{"compound": "T′-La2CuO4", "system": "-2.25% (100) biaxial strain", "method": "HSE06", "lowest optical phonon at the zone centre (negative if imaginary) [cm⁻¹]": 127.4}
{"compound": "RuPdSi", "space_group": "F-43m, No. 216", "method": "PBEsol", "lowest optical phonon at the zone centre (negative if imaginary) [cm⁻¹]": 223.0, "electron-phonon coupling constant λ": 0.327, "electrons' mean free path at 300 K [nm]": 9.102}
{"compound": "AgAuO2", "space_group": "Pmmm, No. 47", "method": "MACE-MPA-0 (machine-learned potential)", "lowest optical phonon at the zone centre (negative if imaginary) [cm⁻¹]": 74.57}
{"compound": "TiV2Ga3", "space_group": "Cmmm, No. 65", "method": "PET-OMAD-S (machine-learned potential)", "lowest optical phonon at the zone centre (negative if imaginary) [cm⁻¹]": 166.7}
{"compound": "LuS2", "space_group": "C2/m, No. 12", "method": "r2SCAN", "lowest optical phonon at the zone centre (negative if imaginary) [cm⁻¹]": 68.40, "mean electronic relative permittivity": 6.477, "long-wavelength refractive index (mean over directions)": 2.545}
{"compound": "TiTa3V2N6", "space_group": "R32, No. 155", "method": "PBEsol", "lowest optical phonon at the zone centre (negative if imaginary) [cm⁻¹]": 167.2, "resistivity from phonons at 300 K (in the basal plane) [μΩ cm]": 40.64, "resistivity from phonons at 300 K (along c) [μΩ cm]": 22.60, "electron-phonon coupling constant λ": 0.301, "electrons' mean free path at 300 K [nm]": 6.133}
{"compound": "ordered Cd0.75Zn0.25S", "space_group": "P3m1, No. 156", "method": "r2SCAN", "lowest optical phonon at the zone centre (negative if imaginary) [cm⁻¹]": 34.61, "mean lattice thermal conductivity at 300 K [W/(m K)]": 8.203, "lattice thermal conductivity across the c axis at 300 K [W/(m K)]": 8.491, "lattice thermal conductivity along the c axis at 300 K [W/(m K)]": 7.627, "mean lattice thermal conductivity at 300 K with a single isotope of each element [W/(m K)]": 8.511}
{"compound": "1T-PtS2", "system": "-3% (10-10) biaxial strain", "method": "rVV10", "lowest optical phonon at the zone centre (negative if imaginary) [cm⁻¹]": 273.9}